Computed values

HfO2 [Pca21], Al on Hf's site next to Ta on Hf's site, charge -1, spin 1/2, about C1 symmetry, nucleus: Ta with 7 O at 1.97 to 2.33 Å, part of the defect and with the most spin by DD-PBE0 on HSE06 geometries (remark: the electron may be partly the host's own) -> Voronoi spin population of the atom 0.705 electrons